formula, symmetry, system, method, remark, result
fcc copper, -, P on a lattice site, r²SCAN, the same calculation in PBEsol missed its lab check, relaxation volume 1.3 Å³; slope of the formation energy with tensile biaxial strain in the (111) plane -17 meV/%; slope of the formation energy with tensile strain under uniaxial stress along [100] -2 meV/%
ruthenium monoaluminide, #221, "argon trapped by the ruthenium vacancy, Ar coordinated by 8 Al and 6 Ru", r²SCAN, "rough, from a coarse k-mesh", relaxation volume 12.5 Å³
β-trisilicon tetranitride, -, "Ag incorporated on the Si sublattice, charge-state-specific ground-state geometry", HSE, not checked against measurements, "relaxation volume (charge -1, Fermi level at the valence band top) 12.7 Å³; relaxation volume (charge -1, Fermi level at the conduction band bottom) 10.4 Å³"
4H-carborundum, #186, "C self-interstitial, charge-state-specific ground-state geometry", r²SCAN, not checked against measurements, "relaxation volume (charge +2, Fermi level at the valence band top) 11.4 Å³; relaxation volume (charge +2, Fermi level at the conduction band bottom) 12.1 Å³; slope of the formation energy with tensile biaxial strain in the (001) plane (charge +2, Fermi level at the valence band top) -380 meV/%; slope of the formation energy with tensile strain under uniaxial stress along [100] (charge +2, Fermi level at the valence band top, minimum over orientations) -177 meV/%; slope of the formation energy with tensile strain under uniaxial stress along [100] (charge +2, Fermi level at the valence band top, maximum over orientations) -103 meV/%"
rutile stannic oxide, #136, "Ga incorporated on the Sn sublattice, charge-state-specific ground-state geometry", HSEsol, not checked against measurements, relaxation volume (charge 0) -3.3 Å³
wurtzite GaN, P63mc, "interstitial Fe, in the lowest form on its migration path", GGA-PBEsol, not checked against measurements, "relaxation volume (charge +2, Fermi level at the valence band top) 14.7 Å³; relaxation volume (charge +2, Fermi level at the conduction band bottom) 25.9 Å³"
α-aluminium oxide, -, "Ru incorporated on the Al sublattice, charge-state-specific ground-state geometry", HSE, not checked against measurements, "relaxation volume (charge +1, Fermi level at the valence band top) 5.9 Å³; relaxation volume (charge +1, Fermi level at the conduction band bottom) 14.2 Å³"
diamond cubic elemental silicon, -, "Ta on a lattice site, charge-state-specific ground-state geometry", r²SCAN, -, "relaxation volume (charge +1, Fermi level at the valence band top) 1.2 Å³; relaxation volume (charge +1, Fermi level at the conduction band bottom) -1.6 Å³; slope of the formation energy with tensile biaxial strain in the (001) plane (charge +1, Fermi level at the valence band top) -9 meV/%; slope of the formation energy with tensile strain under uniaxial stress along [110] (charge +1, Fermi level at the valence band top, minimum over orientations) -64 meV/%; slope of the formation energy with tensile strain under uniaxial stress along [110] (charge +1, Fermi level at the valence band top, maximum over orientations) 55 meV/%"